Relaxed structures from a DFT study of Ca on Ga's site in GaAs (F-43m)

They can include metastable forms and reference structures, such as a clean host or a free molecule. Learned potentials proposed many of the starting structures, and made any amorphous part.

A periodic cell (As128CaGa127, charge -1), relaxed in HSE06:
256
Lattice="-11.3671 11.3671 11.3671 11.3671 -11.3671 11.3671 11.3671 11.3671 -11.3671" pbc="T T T"
Ga 11.402 8.48 -8.479
Ga 8.479 11.401 -8.479
As 7.109 7.109 -7.109
As 12.793 7.056 -7.055
As 9.948 9.948 -7.114
As 7.055 12.793 -7.055
Ga 5.689 5.69 -5.689
Ga 11.37 5.654 -5.653
Ga 8.533 8.533 -5.691
Ga 5.653 11.371 -5.653
As 7.113 4.269 -4.268
As 4.268 7.113 -4.268
As 9.948 7.105 -4.264
As 7.104 9.948 -4.264
As 12.79 4.242 -4.242
As 4.242 12.791 -4.241
Ga 5.689 2.849 -2.849
Ga 11.367 2.83 -2.829
Ga 17.058 2.834 -2.834
Ga 2.849 5.69 -2.849
Ga 8.53 5.688 -2.843
Ga 14.21 5.679 -2.837
Ga 5.688 8.531 -2.843
Ga 11.369 8.526 -2.846
Ga 2.829 11.367 -2.829
Ga 8.525 11.369 -2.846
Ga 5.679 14.211 -2.837
Ga 2.834 17.058 -2.834
As 1.58 1.58 -1.58
As 7.1 1.422 -1.422
As 12.792 1.415 -1.415
As 18.482 1.419 -1.419
As 4.311 4.312 -1.426
As 9.945 4.262 -1.42
As 15.631 4.263 -1.419
As 1.421 7.101 -1.421
As 7.125 7.125 -1.423
As 12.787 7.106 -1.421
As 4.261 9.946 -1.419
As 9.952 9.952 -1.425
As 1.415 12.792 -1.415
As 7.105 12.787 -1.421
As 4.262 15.631 -1.419
As 1.419 18.482 -1.419
Ca -0.001 0.003 0.002
Ga 5.674 0 0
Ga 11.367 0 0
Ga 17.06 0 0
Ga 8.521 2.842 -0.002
Ga 14.213 2.842 0.002
Ga 2.887 2.887 -0.035
Ga 0 5.674 0
Ga 5.713 5.714 -0.003
Ga 11.367 5.684 0
Ga 2.841 8.521 -0.002
Ga 8.538 8.538 0.001
Ga 0 11.367 0
Ga 5.683 11.367 0
Ga 2.841 14.213 0.002
Ga 0 17.06 0
As 7.1 -1.422 1.422
As 12.792 -1.415 1.415
As 18.482 -1.419 1.419
As 4.252 1.419 1.419
As 9.942 1.415 1.415
As 15.634 1.422 1.422
As 1.419 4.252 1.419
As 7.103 4.263 1.42
As 12.788 4.262 1.42
As -1.422 7.1 1.422
As 4.262 7.103 1.42
As 9.947 7.105 1.422
As 1.415 9.942 1.415
As 7.105 9.947 1.422
As -1.415 12.792 1.415
As 4.262 12.789 1.42
As 1.422 15.634 1.422
As -1.419 18.482 1.419
As 1.58 -1.58 1.58
As -1.582 1.582 1.582
Ga 5.689 -2.849 2.849
Ga 11.367 -2.829 2.83
Ga 17.058 -2.834 2.835
Ga 8.521 -0.002 2.842
Ga 14.213 0.002 2.842
Ga 5.676 2.834 2.834
Ga 11.367 2.83 2.83
Ga 17.045 2.849 2.849
Ga -2.849 5.689 2.849
Ga 2.834 5.676 2.834
Ga 8.523 5.679 2.837
Ga 14.204 5.688 2.844
Ga -0.002 8.521 2.842
Ga 5.679 8.524 2.837
Ga 11.365 8.526 2.846
Ga -2.83 11.367 2.83
Ga 2.829 11.368 2.83
Ga 8.525 11.365 2.846
Ga 0.002 14.213 2.842
Ga 5.688 14.204 2.844
Ga 2.849 17.045 2.849
Ga -2.834 17.058 2.834
Ga 2.887 -0.035 2.888
Ga -0.034 2.888 2.888
As 12.79 -4.242 4.242
As 9.944 4.242 4.242
As 4.242 9.944 4.242
As -4.242 12.791 4.242
As 7.113 -4.268 4.269
As 4.311 -1.426 4.312
As 9.945 -1.42 4.262
As 15.631 -1.419 4.263
As 1.419 1.419 4.253
As 7.103 1.42 4.263
As 12.788 1.42 4.262
As -1.426 4.312 4.312
As 4.258 4.258 4.258
As 15.621 4.268 4.268
As -4.268 7.113 4.268
As 1.419 7.103 4.263
As 7.099 7.099 4.255
As 12.786 7.105 4.264
As -1.42 9.946 4.262
As 9.945 9.945 4.267
As 1.42 12.789 4.262
As 7.104 12.787 4.264
As -1.42 15.631 4.263
As 4.268 15.622 4.268
Ga 5.689 -5.689 5.69
Ga 11.37 -5.654 5.654
Ga 2.849 -2.849 5.69
Ga 8.53 -2.843 5.688
Ga 14.21 -2.837 5.679
Ga 0 0 5.674
Ga 5.713 -0.003 5.714
Ga 11.367 0 5.684
Ga -2.849 2.849 5.689
Ga 2.834 2.834 5.676
Ga 8.523 2.837 5.679
Ga 14.204 2.844 5.688
Ga -5.689 5.689 5.69
Ga -0.004 5.714 5.714
Ga 5.678 5.678 5.678
Ga 11.364 5.654 5.654
Ga -2.844 8.53 5.688
Ga 2.837 8.524 5.679
Ga 8.518 8.518 5.678
Ga -5.654 11.371 5.654
Ga 0 11.367 5.684
Ga 5.654 11.364 5.654
Ga -2.837 14.211 5.679
Ga 2.843 14.204 5.688
As 7.109 -7.109 7.109
As 12.793 -7.055 7.056
As 4.268 -4.268 7.113
As 9.948 -4.264 7.105
As 1.422 -1.422 7.101
As 7.125 -1.423 7.125
As 12.787 -1.421 7.106
As -1.422 1.422 7.101
As 4.262 1.42 7.103
As 9.947 1.422 7.106
As -4.268 4.268 7.113
As 1.419 4.263 7.103
As 7.099 4.255 7.099
As 12.786 4.264 7.105
As -7.109 7.109 7.109
As -1.423 7.126 7.126
As 4.254 7.099 7.099
As 9.941 7.056 7.056
As -4.264 9.948 7.105
As 1.421 9.947 7.106
As 7.055 9.941 7.056
As -7.056 12.793 7.056
As -1.422 12.787 7.105
As 4.264 12.787 7.105
Ga 11.402 -8.48 8.48
Ga 8.533 -5.691 8.533
Ga 5.688 -2.843 8.531
Ga 11.369 -2.846 8.526
Ga 2.841 -0.002 8.521
Ga 8.538 0.001 8.538
Ga -0.002 2.842 8.521
Ga 5.679 2.837 8.524
Ga 11.365 2.846 8.526
Ga -2.844 5.688 8.531
Ga 2.837 5.679 8.524
Ga 8.518 5.678 8.518
Ga -5.691 8.533 8.533
Ga 0 8.538 8.538
Ga 5.677 8.518 8.518
Ga 11.332 8.48 8.48
Ga 8.48 11.332 8.48
Ga -8.48 11.402 8.48
Ga -2.846 11.369 8.526
Ga 2.846 11.365 8.526
As 9.788 9.788 9.788
As 9.948 -7.115 9.948
As 7.104 -4.264 9.948
As 4.262 -1.42 9.946
As 1.415 1.415 9.942
As 7.105 1.422 9.948
As 4.242 4.242 9.944
As -1.42 4.262 9.946
As 9.945 4.267 9.946
As -4.264 7.105 9.948
As 1.421 7.106 9.948
As 7.055 7.056 9.941
As -7.115 9.948 9.948
As 4.266 9.946 9.946
As 9.952 -1.425 9.952
As -1.425 9.952 9.952
Ga 8.48 8.48 11.332
Ga 8.479 -8.479 11.401
Ga 5.653 -5.653 11.371
Ga 2.829 -2.829 11.367
Ga 8.525 -2.846 11.369
Ga 0 0 11.367
Ga 5.683 0 11.367
Ga -2.83 2.83 11.367
Ga 2.829 2.83 11.368
Ga 8.525 2.846 11.365
Ga -5.654 5.654 11.371
Ga 0 5.684 11.367
Ga 5.654 5.654 11.364
Ga -8.48 8.48 11.402
Ga -2.846 8.526 11.369
Ga 2.846 8.526 11.365
As 7.055 -7.055 12.793
As 4.242 -4.242 12.791
As 1.415 -1.415 12.792
As 7.105 -1.421 12.787
As -1.415 1.415 12.792
As 4.262 1.42 12.789
As -4.242 4.242 12.791
As 1.42 4.262 12.789
As 7.104 4.264 12.787
As -7.056 7.056 12.793
As -1.422 7.106 12.787
As 4.264 7.105 12.787
Ga 5.679 -2.837 14.211
Ga 2.841 0.002 14.213
Ga 0.002 2.842 14.213
Ga 5.688 2.844 14.204
Ga -2.837 5.679 14.211
Ga 2.843 5.688 14.204
As 4.262 -1.419 15.631
As 1.422 1.422 15.634
As -1.42 4.263 15.631
As 4.268 4.269 15.622
Ga 2.849 2.849 17.045
Ga 2.834 -2.834 17.058
Ga 0 0 17.06
Ga -2.834 2.834 17.058
As 1.419 -1.419 18.482
As -1.419 1.419 18.482

A periodic cell (As128CaGa127, charge -1), relaxed in DD-r2SCAN (8.6% exact exchange):
256
Lattice="-11.3151 11.3151 11.3151 11.3151 -11.3151 11.3151 11.3151 11.3151 -11.3151" pbc="T T T"
Ga 11.348 8.44 -8.44
Ga 8.44 11.349 -8.441
As 7.076 7.076 -7.076
As 9.902 9.902 -7.082
As 12.734 7.022 -7.022
As 7.022 12.734 -7.023
Ga 5.663 5.663 -5.663
Ga 8.493 8.494 -5.665
Ga 11.318 5.627 -5.627
Ga 5.627 11.318 -5.627
As 7.08 4.249 -4.249
As 12.731 4.222 -4.222
As 4.248 7.08 -4.249
As 9.902 7.072 -4.244
As 7.071 9.902 -4.244
As 4.222 12.731 -4.222
Ga 5.663 2.836 -2.836
Ga 11.314 2.816 -2.816
Ga 16.979 2.821 -2.821
Ga 2.836 5.663 -2.836
Ga 8.491 5.662 -2.83
Ga 14.145 5.653 -2.824
Ga 5.662 8.491 -2.83
Ga 11.316 8.486 -2.833
Ga 2.816 11.315 -2.816
Ga 8.486 11.317 -2.833
Ga 5.652 14.145 -2.824
Ga 2.821 16.98 -2.821
As 1.574 1.575 -1.574
As 7.067 1.415 -1.415
As 12.733 1.408 -1.408
As 18.396 1.413 -1.413
As 9.899 4.242 -1.413
As 15.559 4.243 -1.413
As 4.292 4.292 -1.419
As 1.415 7.068 -1.415
As 7.092 7.093 -1.416
As 12.728 7.073 -1.415
As 4.242 9.9 -1.413
As 9.906 9.906 -1.418
As 1.408 12.733 -1.408
As 7.072 12.728 -1.415
As 4.242 15.559 -1.413
As 1.412 18.397 -1.412
Ca 0 -0.001 0
Ga 5.648 0 0
Ga 11.314 0 0
Ga 16.981 0 0
Ga 8.481 2.828 -0.002
Ga 14.148 2.828 0.002
Ga 2.874 2.874 -0.034
Ga -0.001 5.648 0
Ga 5.687 5.687 -0.003
Ga 11.314 5.657 0
Ga 2.828 8.482 -0.002
Ga 8.498 8.499 0.001
Ga -0.001 11.315 0
Ga 5.657 11.315 0
Ga 2.828 14.148 0.002
Ga -0.001 16.982 0
As 7.067 -1.415 1.415
As 12.733 -1.409 1.409
As 18.396 -1.413 1.413
As 4.233 1.413 1.413
As 9.896 1.408 1.409
As 15.562 1.415 1.416
As 1.412 4.233 1.413
As 7.07 4.243 1.413
As 12.729 4.242 1.413
As -1.416 7.068 1.415
As 4.242 7.07 1.413
As 9.901 7.073 1.415
As 1.408 9.897 1.409
As 7.072 9.902 1.415
As -1.409 12.733 1.409
As 4.242 12.73 1.413
As 1.415 15.562 1.415
As -1.413 18.397 1.413
As 1.574 -1.574 1.575
As -1.574 1.574 1.574
Ga 5.663 -2.836 2.836
Ga 11.314 -2.816 2.816
Ga 16.979 -2.821 2.822
Ga 8.481 -0.002 2.829
Ga 14.148 0.002 2.829
Ga 5.65 2.821 2.822
Ga 11.315 2.816 2.816
Ga 16.966 2.836 2.836
Ga -2.837 5.663 2.836
Ga 2.821 5.65 2.822
Ga 8.484 5.653 2.824
Ga 14.138 5.662 2.831
Ga -0.003 8.482 2.829
Ga 5.652 8.485 2.824
Ga 11.312 8.486 2.833
Ga -2.817 11.315 2.816
Ga 2.816 11.315 2.816
Ga 8.486 11.313 2.833
Ga 0.001 14.148 2.829
Ga 5.662 14.139 2.831
Ga -2.822 16.98 2.822
Ga 2.836 16.967 2.836
Ga 2.874 -0.034 2.875
Ga -0.035 2.874 2.874
As 7.08 -4.249 4.249
As 12.731 -4.222 4.222
As 9.899 -1.413 4.242
As 15.559 -1.413 4.243
As 1.412 1.413 4.233
As 7.07 1.413 4.243
As 12.729 1.413 4.242
As 4.238 4.239 4.239
As 9.898 4.222 4.222
As 15.549 4.249 4.249
As -4.249 7.08 4.249
As 1.412 7.071 4.243
As 7.066 7.066 4.235
As 12.727 7.072 4.245
As -1.414 9.9 4.242
As 4.222 9.898 4.222
As 9.899 9.9 4.247
As -4.223 12.731 4.222
As 1.413 12.73 4.242
As 7.071 12.728 4.245
As 4.248 15.55 4.249
As -1.414 15.559 4.243
As 4.292 -1.42 4.293
As -1.42 4.292 4.292
Ga 11.318 -5.628 5.628
Ga -0.001 0 5.648
Ga 11.311 5.627 5.628
Ga -5.628 11.318 5.628
Ga 5.627 11.312 5.628
Ga 5.663 -5.663 5.663
Ga 2.836 -2.836 5.664
Ga 8.491 -2.83 5.662
Ga 14.145 -2.824 5.653
Ga 5.687 -0.003 5.688
Ga 11.314 0 5.658
Ga -2.837 2.836 5.663
Ga 2.821 2.821 5.65
Ga 8.484 2.824 5.653
Ga 14.138 2.83 5.662
Ga -5.664 5.663 5.663
Ga -0.004 5.687 5.688
Ga 5.651 5.652 5.652
Ga -2.831 8.491 5.662
Ga 2.823 8.485 5.653
Ga 8.478 8.479 5.652
Ga -0.001 11.315 5.658
Ga -2.824 14.145 5.653
Ga 2.83 14.139 5.662
As 12.734 -7.023 7.023
As 9.895 7.022 7.023
As 7.022 9.895 7.023
As -7.023 12.734 7.023
As 7.076 -7.077 7.077
As 4.248 -4.249 7.081
As 9.902 -4.245 7.072
As 1.415 -1.415 7.068
As 7.092 -1.417 7.093
As 12.728 -1.415 7.073
As -1.416 1.415 7.068
As 4.242 1.413 7.071
As 9.901 1.415 7.073
As -4.249 4.249 7.08
As 1.412 4.243 7.071
As 7.066 4.235 7.066
As 12.727 4.244 7.072
As -7.077 7.076 7.077
As -1.417 7.093 7.093
As 4.234 7.066 7.066
As -4.245 9.902 7.072
As 1.414 9.902 7.073
As -1.416 12.728 7.073
As 4.244 12.728 7.072
Ga 11.348 -8.441 8.441
Ga 11.28 8.441 8.441
Ga -8.441 11.349 8.441
Ga 8.44 11.281 8.441
Ga 8.493 -5.665 8.494
Ga 5.662 -2.831 8.491
Ga 11.316 -2.833 8.487
Ga 2.828 -0.002 8.482
Ga 8.498 0 8.499
Ga -0.003 2.828 8.482
Ga 5.652 2.824 8.485
Ga 11.312 2.833 8.487
Ga -2.831 5.662 8.491
Ga 2.823 5.653 8.485
Ga 8.478 5.652 8.479
Ga -5.666 8.494 8.494
Ga 0 8.499 8.499
Ga 5.651 8.479 8.479
Ga -2.834 11.317 8.487
Ga 2.832 11.313 8.487
As 9.739 9.74 9.741
As 9.902 -7.082 9.903
As 7.071 -4.245 9.902
As 4.242 -1.413 9.9
As 9.906 -1.419 9.907
As 1.408 1.408 9.897
As 7.072 1.415 9.902
As -1.414 4.242 9.9
As 4.222 4.222 9.899
As 9.899 4.247 9.9
As 7.022 7.022 9.896
As -4.245 7.072 9.902
As 1.414 7.073 9.902
As -7.083 9.902 9.903
As -1.419 9.906 9.907
As 4.246 9.9 9.9
Ga 8.44 -8.441 11.349
Ga 5.627 -5.628 11.319
Ga 2.816 -2.816 11.315
Ga 8.486 -2.833 11.317
Ga -0.001 0 11.315
Ga 5.657 0 11.315
Ga -2.817 2.816 11.315
Ga 2.816 2.816 11.316
Ga 8.486 2.833 11.313
Ga -5.628 5.627 11.318
Ga 5.627 5.627 11.312
Ga -0.001 5.657 11.315
Ga -8.441 8.441 11.35
Ga 8.44 8.44 11.281
Ga -2.834 8.486 11.317
Ga 2.832 8.486 11.313
As 7.022 -7.023 12.735
As 4.222 -4.222 12.732
As 1.408 -1.409 12.734
As 7.072 -1.415 12.729
As -1.409 1.408 12.734
As 4.242 1.413 12.73
As -4.223 4.222 12.732
As 1.413 4.242 12.73
As 7.071 4.244 12.728
As -7.023 7.023 12.735
As -1.416 7.073 12.728
As 4.244 7.072 12.728
Ga 5.652 -2.824 14.146
Ga 2.828 0.002 14.148
Ga 0.001 2.828 14.148
Ga 5.662 2.83 14.139
Ga -2.824 5.653 14.146
Ga 2.83 5.662 14.139
As 4.242 -1.413 15.56
As 1.415 1.415 15.562
As -1.413 4.243 15.56
As 4.248 4.249 15.55
Ga 2.821 -2.821 16.98
Ga -0.001 0 16.982
Ga -2.822 2.821 16.98
Ga 2.836 2.836 16.967
As 1.412 -1.413 18.397
As -1.413 1.413 18.397

A periodic cell (As128CaGa127, charge -1), relaxed in r2SCAN:
256
Lattice="-11.3357 11.3357 11.3357 11.3357 -11.3357 11.3357 11.3357 11.3357 -11.3357" pbc="T T T"
Ga 11.37 8.456 -8.456
Ga 8.456 11.37 -8.456
As 7.089 7.089 -7.089
As 9.92 9.92 -7.095
As 12.757 7.035 -7.035
As 7.035 12.757 -7.036
Ga 5.673 5.674 -5.673
Ga 8.509 8.509 -5.675
Ga 11.338 5.638 -5.637
Ga 5.637 11.339 -5.638
As 7.093 4.256 -4.256
As 4.256 7.093 -4.256
As 9.92 7.085 -4.252
As 7.084 9.92 -4.252
As 12.754 4.23 -4.23
As 4.229 12.755 -4.23
Ga 5.673 2.841 -2.841
Ga 11.335 2.821 -2.821
Ga 17.01 2.826 -2.826
Ga 2.841 5.674 -2.841
Ga 8.506 5.672 -2.835
Ga 14.171 5.663 -2.829
Ga 5.672 8.507 -2.835
Ga 11.337 8.502 -2.838
Ga 2.821 11.335 -2.821
Ga 8.501 11.338 -2.838
Ga 5.662 14.171 -2.829
Ga 2.826 17.011 -2.826
As 1.575 1.575 -1.575
As 7.08 1.418 -1.418
As 12.756 1.411 -1.411
As 18.43 1.415 -1.415
As 9.917 4.25 -1.416
As 4.299 4.3 -1.422
As 15.587 4.251 -1.415
As 1.417 7.081 -1.418
As 7.105 7.106 -1.419
As 12.751 7.086 -1.417
As 4.249 9.918 -1.416
As 9.924 9.925 -1.421
As 1.41 12.757 -1.411
As 7.085 12.751 -1.417
As 4.25 15.588 -1.415
As 1.414 18.431 -1.415
Ca 0 -0.001 0
Ga 5.658 0 0
Ga 11.335 0 0
Ga 17.012 0 0
Ga 8.497 2.834 -0.002
Ga 14.173 2.834 0.002
Ga 2.879 2.879 -0.035
Ga -0.001 5.658 0
Ga 5.697 5.698 -0.003
Ga 11.335 5.668 0
Ga 2.833 8.497 -0.002
Ga 8.514 8.514 0
Ga -0.001 11.336 0
Ga 5.667 11.336 0
Ga 2.833 14.174 0.002
Ga -0.001 17.013 0
As 7.08 -1.418 1.418
As 12.756 -1.411 1.411
As 18.43 -1.415 1.415
As 4.24 1.415 1.415
As 9.914 1.411 1.411
As 15.59 1.418 1.418
As 1.415 4.24 1.415
As 12.753 4.25 1.416
As 7.083 4.251 1.416
As -1.418 7.08 1.418
As 4.25 7.083 1.416
As 9.919 7.086 1.418
As 1.41 9.915 1.411
As 7.085 9.92 1.418
As -1.412 12.757 1.411
As 4.249 12.753 1.416
As 1.417 15.591 1.418
As -1.416 18.431 1.415
As 1.575 -1.575 1.576
As -1.576 1.575 1.575
Ga 5.673 -2.842 2.842
Ga 11.335 -2.821 2.821
Ga 17.011 -2.826 2.827
Ga 8.497 -0.002 2.834
Ga 14.173 0.002 2.834
Ga 5.66 2.826 2.826
Ga 11.335 2.821 2.821
Ga 16.997 2.841 2.842
Ga -2.842 5.674 2.842
Ga 2.826 5.66 2.827
Ga 8.499 5.663 2.829
Ga 14.164 5.672 2.836
Ga -0.003 8.497 2.834
Ga 5.662 8.5 2.829
Ga 11.333 8.502 2.839
Ga -2.822 11.335 2.821
Ga 2.821 11.336 2.821
Ga 8.501 11.333 2.838
Ga 0.001 14.174 2.834
Ga 5.672 14.164 2.836
Ga -2.827 17.011 2.826
Ga 2.841 16.997 2.842
Ga 2.879 -0.035 2.88
Ga -0.035 2.879 2.879
As 12.754 -4.23 4.23
As 1.415 1.415 4.241
As 4.246 4.246 4.246
As 9.916 4.23 4.23
As 7.078 7.079 4.243
As 4.229 9.916 4.23
As -4.23 12.755 4.23
As 7.093 -4.257 4.257
As 4.3 -1.422 4.3
As 9.917 -1.416 4.25
As 15.587 -1.415 4.251
As 7.083 1.415 4.251
As 12.753 1.416 4.25
As -1.423 4.3 4.3
As 15.578 4.256 4.257
As -4.257 7.093 4.257
As 1.415 7.083 4.251
As 12.75 7.085 4.253
As -1.417 9.918 4.25
As 9.917 9.918 4.255
As 1.415 12.753 4.25
As 7.084 12.751 4.253
As -1.416 15.588 4.251
As 4.256 15.578 4.257
Ga 11.339 -5.638 5.638
Ga 11.332 5.638 5.638
Ga -5.638 11.339 5.638
Ga 5.637 11.332 5.638
Ga 5.673 -5.674 5.674
Ga 2.841 -2.842 5.674
Ga 8.506 -2.836 5.673
Ga 14.171 -2.829 5.663
Ga -0.001 0 5.659
Ga 5.697 -0.004 5.698
Ga 11.335 0 5.668
Ga -2.842 2.841 5.674
Ga 2.826 2.826 5.66
Ga 8.499 2.829 5.663
Ga 14.164 2.835 5.673
Ga -5.674 5.674 5.674
Ga -0.004 5.698 5.698
Ga 5.661 5.662 5.662
Ga -2.836 8.507 5.673
Ga 2.828 8.5 5.663
Ga 8.494 8.494 5.662
Ga -0.001 11.335 5.668
Ga -2.83 14.171 5.663
Ga 2.835 14.164 5.673
As 12.757 -7.036 7.036
As 9.913 7.035 7.036
As 7.035 9.913 7.036
As -7.036 12.757 7.036
As 7.089 -7.09 7.09
As 4.256 -4.257 7.093
As 9.92 -4.253 7.085
As 1.417 -1.418 7.081
As 7.105 -1.419 7.106
As 12.751 -1.418 7.086
As -1.418 1.418 7.081
As 4.25 1.415 7.084
As 9.919 1.417 7.086
As 7.078 4.242 7.079
As -4.257 4.256 7.093
As 1.415 4.251 7.084
As 12.75 4.252 7.085
As -7.09 7.089 7.09
As -1.42 7.106 7.106
As 4.242 7.079 7.079
As -4.253 9.92 7.085
As 1.417 9.92 7.086
As -1.418 12.751 7.086
As 4.252 12.751 7.085
Ga 11.37 -8.456 8.456
Ga 8.509 -5.676 8.51
Ga 5.672 -2.836 8.507
Ga 11.337 -2.838 8.502
Ga 2.833 -0.002 8.498
Ga 8.514 0 8.515
Ga -0.003 2.834 8.498
Ga 5.662 2.829 8.5
Ga 11.333 2.838 8.502
Ga -2.836 5.672 8.507
Ga 2.828 5.663 8.5
Ga 8.494 5.662 8.494
Ga -5.676 8.509 8.51
Ga 0 8.514 8.515
Ga 5.661 8.494 8.494
Ga 11.3 8.456 8.457
Ga -2.839 11.338 8.502
Ga 2.838 11.333 8.502
Ga 8.456 11.301 8.456
Ga -8.457 11.371 8.457
As 9.759 9.76 9.76
As 9.92 -7.095 9.921
As 7.084 -4.252 9.921
As 4.249 -1.416 9.918
As 9.924 -1.421 9.925
As 1.41 1.411 9.915
As 7.085 1.417 9.92
As -1.417 4.25 9.918
As 4.229 4.23 9.917
As 9.917 4.255 9.918
As 7.035 7.035 9.914
As -4.253 7.085 9.92
As 1.417 7.086 9.92
As -7.096 9.92 9.921
As -1.422 9.925 9.925
As 4.254 9.918 9.918
Ga 5.637 -5.638 11.339
Ga 2.821 -2.821 11.336
Ga 8.501 -2.838 11.338
Ga -0.001 0 11.336
Ga 5.667 0 11.336
Ga -2.822 2.821 11.336
Ga 2.821 2.821 11.336
Ga 8.501 2.838 11.334
Ga -5.638 5.638 11.339
Ga 5.637 5.638 11.332
Ga -0.001 5.668 11.336
Ga -2.839 8.502 11.338
Ga 2.838 8.502 11.334
Ga 8.456 8.456 11.301
Ga 8.456 -8.457 11.371
Ga -8.457 8.456 11.371
As 7.035 -7.036 12.758
As 4.229 -4.23 12.755
As 1.41 -1.411 12.757
As 7.085 -1.418 12.752
As -1.412 1.411 12.757
As 4.249 1.416 12.753
As -4.23 4.23 12.755
As 1.415 4.25 12.753
As 7.084 4.252 12.751
As -7.036 7.035 12.758
As -1.418 7.086 12.752
As 4.252 7.085 12.751
Ga 5.662 -2.829 14.171
Ga 2.833 0.002 14.174
Ga 0.001 2.834 14.174
Ga 5.672 2.835 14.165
Ga -2.829 5.663 14.171
Ga 2.835 5.672 14.165
As 4.25 -1.416 15.588
As 1.417 1.418 15.591
As -1.416 4.251 15.588
As 4.256 4.256 15.578
Ga 2.826 -2.826 17.012
Ga -0.001 0 17.013
Ga -2.827 2.826 17.011
Ga 2.841 2.841 16.998
As 1.414 -1.415 18.431
As -1.416 1.415 18.431
